First-principles data

At the r2SCAN meta-GGA level, Ba3 In1 O1 in No. 74 shows a ΔE_f of -1.40 eV per atom.
According to r2SCAN meta-GGA, Ge1 Hg1 Na2 O4 in No. 15 has a K_0 of 59 GPa.